First-principles data

Sc2InCl5F2 [C2/m] by r²SCAN+rVV10 => incompressibility 27 GPa
tetragonal AuPd2CaGe [P4/nmm] by r²SCAN => incompressibility 104 GPa
tetragonal CoZr2H5 [I4cm] by PBE => incompressibility 141 GPa
trigonal Nb2LuTl3O8 [P-3m1] by r²SCAN+rVV10 => incompressibility 58 GPa
hexagonal Al3Cd5B4 [P-6m2] by r²SCAN => incompressibility 66 GPa
trigonal Hf3Ge2B4 [P-3m1] by PBE => incompressibility 159 GPa
monoclinic BeRbSb [C2/m] by r²SCAN+rVV10 => incompressibility 23 GPa
rhombohedral NaScC2O6 [R-3], spin polarisation off by r²SCAN => incompressibility 62 GPa
VB2 [R-3m] by r²SCAN => incompressibility 275 GPa; vs experiment: VB2 (P6/mmm): bulk modulus = 286 GPa
SrTi(BO3)2 [P-31c] by r²SCAN => incompressibility 120 GPa
monoclinic Be3Mg5B12 [P2/m] by PBE => incompressibility 145 GPa
Pt13Sn3 [Im-3m] by PBE => incompressibility 209 GPa
rhombohedral Ta2Hf4N5 [R-3m] by r²SCAN => incompressibility 284 GPa
triclinic BeAgBO3 [P1] by r²SCAN+rVV10 => incompressibility 98 GPa
ZrCrB4 [Cmmm], no spin by PBE => incompressibility 255 GPa
rhombohedral AlMo4VC4 [R3m], spin polarisation off by r²SCAN => incompressibility 276 GPa
tetragonal Al2Zn3Ni5 [P4/mmm] by r²SCAN => incompressibility 172 GPa
cubic ruthenium monophosphide [P2_13], spin polarisation off by r²SCAN => incompressibility 211 GPa
tetragonal SnPt2Zr2 [P4_2/mnm] by r²SCAN => incompressibility 163 GPa
tetragonal SnTi2BaO6 [I4mm] by r²SCAN => incompressibility 64 GPa
tetragonal InYb2Si2 [P4/mbm] by r²SCAN => incompressibility 66 GPa
hexagonal YLiGe [P-62m], spin polarisation off by r²SCAN => incompressibility 64 GPa
orthorhombic TaHfAs [Pnma] by r²SCAN => incompressibility 180 GPa
cubic Sn3Cd3Hg2Rh8 [Pm-3m] by r²SCAN => incompressibility 169 GPa